Simulation summary

According to PBEsol ΔSCF on r²SCAN+rVV10 geometries, a surface Hf atom (bonded to 3 O and 4 F, and to Cl of the adsorbate; 2.0 Å below the adsorbate-free surface's top heavy atom) beside intact adsorbed ZrCl4 on fluorinated m-HfO$_{2}$($\bar{1}$11) at a coverage of 18.3 F atoms nm⁻² (θ = 0.76 nm⁻²) (remark: its lab check passed, but had no case like this; the surface is metastable, as it has a lower form; partly dissociated, with a bond stretched by over 18%; its calibration, in a metal, may not carry over; less sure, as electrons probably drifted into a level that the hole pulls down; less sure for a transition metal in a compound) has a Hf 4f7/2 BE (vs. E$_{vac}$ of the adsorbate-free surface, one-point calibration to experiment) of 24.22 eV.